Computed values

* α-cristobalite SiO2(101) surface with 4.9 single silanol groups per nm², O atom (bonded to C and Hf; accepting an H bond from O; one of 4 alike) of intact adsorbed Hf(OMe)4, coverage 0.61 per nm²: HSE06 ΔSCF on r²SCAN+rVV10 geometries (remark: its lab check passed, but had no case like this) O 1s XPS binding energy referred to the vacuum level of the surface before adsorption and calibrated to a single measured peak 536.60 eV, O 1s chemical shift referenced to the substrate's own O 1s line -1.35 eV
* fluorinated monoclinic HfO2(-111), with 18.3 F per nm², O atom (bonded to Ru; one of 3 alike) of intact adsorbed RuO4, coverage 0.76 per nm²: r²SCAN ΔSCF on r²SCAN+rVV10 geometries (remark: its lab check passed, but had no case like this; the surface is metastable, as it has a lower form; a bond of the surface opens; less sure, as electrons probably drifted into a level that the hole pulls down) O 1s XPS binding energy referred to the vacuum level of the surface before adsorption and calibrated to a single measured peak 539.04 eV, O 1s chemical shift referenced to the substrate's own O 1s line 1.20 eV, final-state term of ΔEB(O 1s) relative to the substrate peak -0.57 eV
* Si(100)-(2×1), with one Cl on each dimer atom, O atom (in C7H6O; bonded to C, and to Si of the surface) of reacted benzaldehyde (inserted into a surface Si-Si bond), coverage 0.85 per nm²: r²SCAN ΔSCF on r²SCAN+rVV10 geometries (remark: its lab check passed, but had no case like this; other products may be lower) O 1s XPS binding energy referred to the vacuum level of the surface before adsorption and calibrated to a single measured peak 537.28 eV
* bare Co(0001), O atom (in C8H10O2Ru; bonded to C, and to Co of the surface; one of 2 alike) of the adsorbed product of the step Ru(dmbd)(CO)3 → Ru(dmbd)(CO)2* + CO* (dmbd = 2,3-dimethylbutadiene), coverage 1.19 per nm²: RPBE ΔSCF on r²SCAN+rVV10 geometries (remark: its lab check passed, but had no case like this; the product may have lower forms) binding energy of the O 1s photoemission line (zero at the Fermi level, calibrated using one measured line) 530.84 eV
* amorphous InGaZnO4 with 6.9 OH groups/nm², surface O atom (bonded to H, In and Zn; donating an H bond to O; 0.5 Å below the surface's top heavy atom): HSE06 ΔSCF on r²SCAN+rVV10 geometries (remark: its lab check passed, but had no case like this; one small patch, and a learned potential made the glass; the surface is metastable, as it has a lower form) O 1s BE (vs. E_vac, one-point calibration to experiment) 535.84 eV, O 1s chemical shift referenced to the substrate's own O 1s line 1.31 eV
* clean α-Al2O3(0001) surface, surface O atom (bonded to 2 Al, and to Ge of the adsorbate; 0.1 Å above the adsorbate-free surface's top heavy atom) beside reacted GeCl4 (split into Cl3Ge (on Al and O) and Cl (on Al)), coverage 0.73 per nm²: PBEsol ΔSCF on r²SCAN+rVV10 geometries (remark: its lab check passed, but had no case like this; other products may be lower) O 1s XPS binding energy referred to the vacuum level of the surface before adsorption and calibrated to a single measured peak 537.36 eV, O 1s chemical shift referenced to the substrate's own O 1s line 1.89 eV